DFT results

| Formula | Space group | Case | Functional | Result |
|---|---|---|---|---|
| tetragonal Cl5Cs2In | P4/mmm | under uniaxial strain of +1% in the [100] direction | PBEsol | average volume per atom 35.1 Å³/atom |
| YAB (Al3B4O12Y) | R32 | at p = 16 GPa | PBEsol | effective mass of electrons 1.67 m0 |
| tetragonal BCu3S4 | I-42m | - | r2SCAN | DOS near EF (about ±0.2 eV) 0.606 states/eV per atom |
| CsRbIrCl4Br2 | I-4m2 | +1.2% biaxial strain in the (001) plane | r2SCAN | cell length a 7.533 Å; lattice parameter c 9.668 Å; volumetric mass density 4.311 g/cm^3; average nearest-neighbor distance ⟨dNN⟩ 2.654 Å; shortest Br–neighbor distance in the first coordination shell 2.466 Å; longest Br bond length in the first coordination shell 2.466 Å |